Q: What does r2SCAN give for a bismuth dopant on a boron site (BiB) in cubic BAs (in the q = 0 charge state) (remark: such values missed their lab check, which had only other elements; one k-point can split like atoms by about 0.3 eV)?
A: The initial-state EB(defective) − EB(pristine) for B 1s, averaged over 3 atoms 3.4 Å from the defect center is 0.13 eV, the initial-state EB(defective) − EB(pristine) for B 1s, averaged over 6 atoms 3.5 Å from the defect center is 0.11 eV and the initial-state EB(defective) − EB(pristine) for B 1s, averaged over 3 atoms 3.6 Å from the defect center is 0.17 eV.

Task: estimate the r2SCAN result for a boron–aluminum defect pair (BN–AlB) in h-BN (defect charge -2, lattice constants taken from experiment) (remark: such values missed their lab check, which had only other elements).
Answer: defect-induced change in the 1s binding energy of one boron atom 1.0 Å from the center of the defect (initial-state model, relative to the perfect crystal) -6.62 eV, initial-state EB(defective) − EB(pristine) for B 1s, averaged over 2 atoms 1.8 Å from the defect center -2.96 eV, defect-induced change in the 1s binding energy of one boron atom 2.2 Å from the center of the defect (initial-state model, relative to the perfect crystal) -2.31 eV and initial-state EB(defective) − EB(pristine) for B 1s, averaged over 2 atoms 2.9 Å from the defect center -1.83 eV